First-principles data

According to r2SCAN, interstitial Cl in Os2Al3 in I4/mmm has a relaxation volume in a 245-site supercell of 21.8 Å3, a d_min(defect–Al) of 2.18 Å and a Bader net charge of the chlorine atom forming the defect of -1.04 e.